crystal  symmetry  system  functional  remark  energy of substitution [eV]
In$_{2}$AlBSb$_{4}$  Pmm2  beryllium dopant on a boron site (Be$_{B}$), substitution level 1/4  GGA-PBEsol  doubtful  -1.50
Ti$_{5}$Si$_{4}$  P4$_{1}$2$_{1}$2  aluminum dopant on a silicon site (Al$_{Si}$) (site 2 of 2), substitution level 1/16  GGA-PBEsol  -  1.43
Y$_{7}$Ga$_{3}$N$_{2}$  P2/m  silicon dopant on a gallium site (Si$_{Ga}$) (12-fold site), substitution level 1/6  PET-MAD-S 1.6 (machine-learned potential)  -  -0.22
Cd$_{2}$Zn$_{2}$Se$_{3}$Te  Cm  bromine dopant on a selenium site (Br$_{Se}$) (site 1 of 6), substitution level 1/12  GGA-PBEsol  doubtful: it relaxed to a cell whose proportions differ from the given one's by over 8%  0.81
Sn3Ge5Se5Te3  Cm  As substituting for Se (site 1 of 4), 1 in 10  LDA  doubtful: it includes the strain energy of another functional's geometry  1.15
La₈RuIrPt₂  P2/m  gold-for-platinum substitution, 1 of 8 replaced  MACE-MPA-0 (machine-learned potential)  -  1.09
Sn$_{2}$S$_{3}$Te  P3m1  selenium dopant on a sulfur site (Se$_{S}$) (site 3 of 6), substitution level 1/18  vdW-DF2  doubtful: it includes the strain energy of another functional's geometry  0.39
MgPd$_{5}$Te  P4/mmm  selenium dopant on a tellurium site (Se$_{Te}$), substitution level 1/4  SevenNet-l3i5 (machine-learned potential)  -  0.33
LiNbO3-type magnesium titanate  R3c  germanium dopant on a magnesium site (Ge$_{Mg}$), substitution level 1/8  r²SCAN  -  5.31
w-BN  P63mc  Ga substituting for B, 1 in 36  r2SCAN+SOC  -  4.56
copper thiophosphate  Pmn2$_{1}$  tin dopant on a copper site (Sn$_{Cu}$) (site 1 of 2), substitution level 1/12  vdW-DF-C09  doubtful: it includes the strain energy of another functional's geometry  1.39
Ca8As5S  I-4  Al substituting for As (site 2 of 2), 1 in 10  r2SCAN+SOC  doubtful: it includes the strain energy of another functional's geometry  2.52